Computed values

Formula & Space group & Functional & Result \\
\hline
BaSrFe4O8 & Imm2, no. 44 & r²SCAN+U & mh* along a 2.3 m0; m*h,b 3.6 m0; hole effective mass along the c axis 12 m0 \\
Hf6RuTe2 & P-62m, no. 189 & DFT-r2SCAN & ruthenium electric field gradient (Vzz) 16.5 ×10²¹ V/m²; Ru-site field-gradient asymmetry parameter 0.00; Ru quadrupolar coupling magnitude 184 MHz; max. NQR freq. (Ru) 55.1 MHz; tellurium electric field gradient (Vzz) -11.2 ×10²¹ V/m²; Te-site field-gradient asymmetry parameter 0.00 \\